Calculated properties

| Formula | System | Method | Remark | E$_{B}$(In 3d) − ⟨E$_{B}$(In 3d, defect-free film)⟩ [eV] |
|---|---|---|---|---|
| a-InGaZnO$_{4}$ (cooling rate 270 K/ps) | In atom (neighbours O at 2.16, 2.20, 2.21, 2.28 and 2.47 Å; H at 1.73 Å; nearest metal Zn at 2.81 Å; 1.73 Å from the defect) at an O vacancy holding two H (charge 0; as two H on metals; the missing O was bonded to 1 In, 1 Ga and 2 Zn; nearest metals Ga at 1.9 Å, Zn at 2.1 Å, Zn at 3.1 Å, In at 3.3 Å and In at 3.4 Å) | HSE06 ΔSCF on r²SCAN geometries | not checked against measurements; a learned potential made the glass; includes a lasting rearrangement of the glass | -0.20 |